We ran HSE06 on r2SCAN geometries on an O atom (bonded to 1 In and 2 Zn; to 2 In and 2 Zn without the defect; 2.50 Å from the defect) at an O vacancy (charge +2; the missing O was bonded to 1 Ga and 3 Zn; nearest metals Zn at 2.3 Å, Zn at 2.4 Å, Zn at 2.6 Å, Ga at 3.0 Å and Zn at 3.4 Å) in amorphous InGaZnO_x (In/Ga/Zn molar ratio 2/1/3) (remark: such values missed their lab check; a learned potential made the glass) and found that its C_Q (e²qQ/h) of ¹⁷O is 5.57 MHz. We ran DFT-r2SCAN on an O atom (bonded to 1 Ga and 3 Zn; 3.34 Å from the defect) at interstitial H (charge +1; as a hydroxyl; nearest metals Zn at 2.5 Å, Ga at 2.5 Å, Zn at 2.6 Å, Zn at 2.9 Å and Zn at 3.1 Å) in amorphous oxide of Ga and Zn in the atomic ratio 1:2 (remark: such values missed their lab check; a learned potential made the glass) and found that its C_Q (e²qQ/h) of ¹⁷O is -2.65 MHz and its η (EFG) is 0.27. When an O atom (bonded to 2 Ga and 1 Zn; 2.99 Å from the defect) at an O vacancy holding one H (charge -1; as H on metal; the missing O was bonded to 3 Ga; nearest metals Ga at 1.6 Å, Ga at 1.7 Å, Ga at 2.2 Å, Zn at 3.3 Å and Ga at 3.5 Å) in amorphous Ga-Zn oxide (Ga:Zn = 2:1) is calculated with DFT-r2SCAN (remark: such values missed their lab check; a learned potential made the glass; metals trap two of the electrons), the C_Q (e²qQ/h) of ¹⁷O is 4.57 MHz and the η (EFG) is 0.61. When an O atom (bonded to 1 In, 1 Ga and 1 Zn; 3.51 Å from the defect) at an O vacancy (charge 0; the missing O was bonded to 1 Ga and 3 Zn; nearest metals Zn at 1.2 Å, Ga at 1.9 Å, Zn at 2.3 Å, Zn at 2.6 Å and Zn at 3.6 Å) in amorphous In-Ga-Zn oxide (In:Ga:Zn = 2:1:2) is calculated with HSE06 on r2SCAN geometries (remark: such values missed their lab check; a learned potential made the glass), the C_Q (e²qQ/h) of ¹⁷O is 5.56 MHz.